When Pd2RhY8 (space group C2/m, #12) is calculated with r²SCAN, the mean Bader charge on yttrium atoms is 1.14 e, the mean Bader charge on rhodium atoms is -3.35 e and the mean Bader charge on palladium atoms is -2.89 e.
We ran r²SCAN on NbY4N5 (space group I4, #79) and found that its wavelength at the reflectance minimum is 560 nm and its reflectivity at the bottom of the spectral dip is 11 %.